Computed values

r2SCAN run on Nb diffusion along the Σ7 (321)[-111] symmetric tilt grain boundary in bcc Mo (remark: this method missed its lab check) finished: segregation energy relative to the most stable site in bulk Mo (negative = favourable) = -0.27 eV